First-principles data

ScCu2GaO4 (scandium copper gallium oxide) in P-3m1 (12 GPa) was studied in DFT (r2SCAN), where its dilatation ΔV/V equals -6.773 %.
Within DFT (r2SCAN), α-CuInSe2 (4 GPa) is found to have a dilatation ΔV/V of -5.511 %.
Within hybrid DFT (HSE06), NiSnF6 (nickel tin fluoride) in R-3 (10 GPa) is found to have a dilatation ΔV/V of -20.01 %.
AlB5N6 in P3m1 (at 2.5 GPa) was studied in DFT (r2SCAN), where its dilatation ΔV/V equals -0.728 %.